Calculated properties

(100) tetragonal La-Y-Bi compound LaYBi surface [No. 139], 8.9 Å film by HSEsol+SOC -> work function 3.1 eV
TaPt [P4/mmm], (101) surface, 4.6 Å film by DFT-LDA (remark: doubtful) -> density of states within about 0.2 eV of the Fermi level 1.031 states/eV per atom